First-principles data

optB88-vdW run on LaB6 (Pm-3m) finished: orientation-averaged shear modulus G = 131 GPa, effective isotropic Young modulus Y = 314 GPa, Poisson coefficient ν in the isotropic approximation = 0.200, stiffness matrix element C11 = 468 GPa, stiffness matrix element C12 = 28.0 GPa, stiffness matrix element C13 = 28.0 GPa [experimental value: Young's modulus 400 GPa, Poisson's ratio 0.2, C11 453.3 GPa (single crystal, 300 K, sound velocity), C12 18 GPa (single crystal, 200 K, ultrasonic)]
PBE run on zinc-blende CdTe (F-43m) finished: orientation-averaged shear modulus G = 13.4 GPa, effective isotropic Young modulus Y = 35.6 GPa, Poisson coefficient ν in the isotropic approximation = 0.331, stiffness matrix element C11 = 46.1 GPa, stiffness matrix element C12 = 29.7 GPa, stiffness matrix element C13 = 29.7 GPa [experimental value: shear modulus 14.2 GPa, Young's modulus 38.4 GPa, Poisson's ratio 0.41 (zincblende), C11 53.51 GPa (zincblende, 298 K), C12 36.5 GPa (single crystal, 293 K, ultrasonic)]
BLYP run on dicalcium cuprate (Ca2CuO3) (Immm) finished: orientation-averaged shear modulus G = 55.4 GPa, effective isotropic Young modulus Y = 141 GPa, Poisson coefficient ν in the isotropic approximation = 0.276, stiffness matrix element C11 = 167 GPa, stiffness matrix element C12 = 26.2 GPa, stiffness matrix element C13 = 43.3 GPa
revPBE+D3 run on MnP-type NiSi (Pnma) finished: orientation-averaged shear modulus G = 86.1 GPa, effective isotropic Young modulus Y = 223 GPa, Poisson coefficient ν in the isotropic approximation = 0.294, stiffness matrix element C11 = 294 GPa, stiffness matrix element C12 = 181 GPa, stiffness matrix element C13 = 89.2 GPa [experimental value: NiSi (Pnma): Young's modulus 132 GPa (average in polycrystalline thin film)]